A surface Hf atom (bonded to 4 O, 2 F and H; 1.1 Å below the adsorbate-free surface's top heavy atom) beside intact adsorbed SiH4 on fluorinated monoclinic HfO2(001) surface with 7.6 bridging F atoms per nm² (coverage 0.95 per nm²) was studied in HSE06 ΔSCF on r2SCAN+rVV10 geometries (remark: its lab check passed, but had no case like this; one of several forms of this termination; the surface is metastable, as it has a lower form; its calibration, in a metal, may not carry over; less sure for a transition metal in a compound), where its Hf 4f7/2 core-level binding energy (CLBE, from the surface's pre-adsorption vacuum level, aligned to one measured peak) equals 22.73 eV.